Calculated properties

Crystal  Case  Theory  Remark  Result
bare Ge(100), with buckled dimers (p(2×2))  surface Ge atom (bonded to 3 Ge, and to Cl of the adsorbate; 0.5 Å below the adsorbate-free surface's top heavy atom) beside reacted PCl3 (split into Cl2P (on Ge) and Cl (on Ge)), coverage 0.78 per nm²  r²SCAN ΔSCF on r²SCAN+rVV10 geometries  its lab check passed, but had no case like this; a 3p hole stands in for the 3d one; other products may be lower  Ge 3d5/2 core-level binding energy (CLBE, from the surface's pre-adsorption vacuum level, aligned to one measured peak) 34.27 eV; Ge 3d5/2 relative binding energy (substrate line set to zero) 0.47 eV; initial-state contribution to the substrate-referenced germanium 3d5/2 binding-energy shift 0.28 eV; relaxation contribution to the Ge 3d5/2 chemical shift with respect to the substrate peak 0.19 eV
clean Si0.5Ge0.5(100)-p(2×2) with buckled dimers  surface Ge atom (bonded to 2 Si and Ge, and to Al of the adsorbate; 0.4 Å below the adsorbate-free surface's top heavy atom) beside reacted AlMe2Cl (split into CH3AlCl (on Ge and Si) and CH3 (on Si)), coverage 0.82 per nm²  PBEsol ΔSCF on r²SCAN+rVV10 geometries  its lab check passed, but had no case like this; one random arrangement of the alloy; a 3p hole stands in for the 3d one; other products may be lower  Ge 3d5/2 core-level binding energy (CLBE, from the surface's pre-adsorption vacuum level, aligned to one measured peak) 34.02 eV; Ge 3d5/2 relative binding energy (substrate line set to zero) 0.09 eV